Computed values

indium zinc oxide (amorphous, 5 In per 1 Zn), O atom (bonded to 3 In; 2.31 Å from the defect) at an O vacancy (charge +2; the missing O was bonded to 3 In; nearest metals In at 2.3 Å, In at 2.4 Å, In at 2.4 Å, In at 3.2 Å and In at 3.5 Å) | LAK on r2SCAN geometries (remark: such values missed their lab check; a learned potential made the glass; the sign means little, as η is near 1) | quadrupole coupling C_Q of ¹⁷O -4.44 MHz